Calculated properties

Task: estimate the harmonic transition-state theory on optB88-vdW//rev-vdW-DF2 result for the reaction RuCp2* + O* → Ru(cyclo[CCHCHCHCH])(Cp)* + OH* on Ru(10-11) (remark: the same calculation in rev-vdW-DF2 missed its lab check on barriers).
Answer: log10 of the forward rate constant in s⁻¹ (200 °C, per site at unit coverages) 2.4, log10 of the forward rate constant in s⁻¹ (300 °C, per site at unit coverages) 4.2, log10 of the forward rate constant in s⁻¹ (400 °C, per site at unit coverages) 5.5 and log10 of the backward rate constant in s⁻¹ (300 °C, per site at unit coverages) -16.7

Task: estimate the harmonic transition-state theory on optB88-vdW//rev-vdW-DF2 result for the reaction MoCp2Cl2* → Mo(cyclo[CCHCHCHCH])CpCl2* + H* on Mo(110) (remark: the same calculation in rev-vdW-DF2 missed its lab check on barriers; it probably has a faster way to split; no saddle, as the path falls straight to the products; further bonds break past the saddle).
Answer: log10 of the forward rate constant in s⁻¹ (200 °C) 13.0, log10 of the forward rate constant in s⁻¹ (300 °C) 13.0, log10 of the forward rate constant in s⁻¹ (400 °C) 13.0, log10 of the backward rate constant in s⁻¹ (300 °C, per site at unit coverages) -19.9 and log10 of the reaction probability per collision from the gas (300 °C) 0.0

Task: estimate the harmonic transition-state theory on rev-vdW-DF2 result for the reaction Rh(CH2CHCHCH2)(Cp)* → Rh(CH2CHCHCH2)* + (Cp)* on Rh(211) (remark: this method missed its lab check on barriers; no saddle, and the path may rise further).
Answer: log10 of the forward rate constant in s⁻¹ (200 °C) 11.5, log10 of the forward rate constant in s⁻¹ (300 °C) 11.8, log10 of the forward rate constant in s⁻¹ (400 °C) 11.9, log10 of the backward rate constant in s⁻¹ (300 °C, per site at unit coverages) 1.7 and log10 of the reaction probability per collision from the gas (300 °C) 0.0

Q: What does harmonic transition-state theory on r²SCAN+rVV10//rev-vdW-DF2 give for the elementary step *H2 → 2 *H on Ir(111) in the presence of 1.2 adsorbed EtCp per nm² (supercell area of 1.61 nm²) (remark: the same calculation in rev-vdW-DF2 missed its lab check on clean surfaces' barriers; the saddle is mainly another motion than the bond's breaking)?
A: The log10 of the forward rate constant in s⁻¹ (200 °C) is 11.7, the log10 of the forward rate constant in s⁻¹ (300 °C) is 11.8, the log10 of the forward rate constant in s⁻¹ (400 °C) is 11.9, the log10 of the backward rate constant in s⁻¹ (300 °C, per site at unit coverages) is 6.3 and the log10 of the reaction probability per collision from the gas (300 °C, if the layer doesn't block it) is -0.4.